1. tetragonal LaMg₆In₂ [No. 123], at the lattice parameters of SrMg₆In₂: r²SCAN min. optical phonon freq. at Γ (imag. as negative) 59.05 cm^-1
2. tetragonal ZnSnBi₂ [No. 122]: HSE06 (remark: without LO-TO splitting) highest Γ-point phonon frequency 169 cm^-1
3. tetragonal Zr₄Si₄SeS₃ [No. 107]: PET-OMAD-S (machine-learned potential) V/N 16.9 Å3/atom
4. FePd5 [P-62m]: SevenNet-l3i5 (machine-learned potential) bulk elastic modulus 169 GPa
5. orthorhombic Mo₂IrCuAl₂ [No. 22]: PBEsol V/N 14.7 Å3/atom
6. monoclinic Ba₄SrAu₂S₇O [No. 8], under biaxial strain of +3% in the (100) plane: HSE06 V/N 27.4 Å3/atom
7. LiZn2GaO4 [I-42m]: SevenNet-l3i5 (machine-learned potential) (remark: without LO-TO splitting) highest Γ-point phonon frequency 608 cm^-1
8. hexagonal Ti₆InSi [No. 187]: HISS V/N 16.4 Å3/atom
9. cubic Ta₆AlSi [No. 200]: MACE-MPA-0 (machine-learned potential) longitudinal acoustic velocity (polycrystalline average) 4.886 km s⁻¹, transverse acoustic velocity vT in polycrystalline form 2.644 km s⁻¹, Debye temperature derived from elastic moduli 343.5 K
10. rhombohedral V₆Nb [No. 148], at the lattice parameters of Ta₆Nb: HSEsol (remark: doubtful: this method may have relaxed the cell to another structure than the given one) electronic density of states near the Fermi level (within about 0.2 eV) 0.940 states/eV per atom
11. orthorhombic PbMgSnTe₃ [No. 44]: HISS V/N 31.0 Å3/atom
12. BaSrAu4 [P6/mmm]: WC electronic density of states near the Fermi level (within about 0.2 eV) 0.317 states/eV per atom